First-principles data

Q: What does PBE0-D4//rev-vdW-DF2 give for gaseous InC7H17O2 in the saturated vapor over solid In2(mmp)2(Me)4 (P21/c molecular crystal with 2 formula units in the primitive unit cell) (remark: the same calculation in rev-vdW-DF2 missed its lab check on differences between like compounds; melting and decomposition are ignored; this method overstates metal-organics' vapor pressures, on average over tenfold)?
A: The vapour-phase mole fraction at the temperature where the vapour pressure reaches 1 Torr is 4.6e-07.

Task: estimate the PBEsol on HSE06 geometries result for a lanthanum dopant on a hafnium site next to an aluminum dopant on a zirconium site in ordered Hf0.5Zr0.5O2 [Pc] (polar orthorhombic phase, Hf and Zr in alternate (001) planes, charge -1, spin 1/2, about C1 symmetry, nucleus: Hf with 7 O at 2.05 to 2.20 Å, 3.27 Å from the atom with the most spin) (remark: this charge is never the stable one).
Answer: atomic spin population (Voronoi partitioning) -0.003 electrons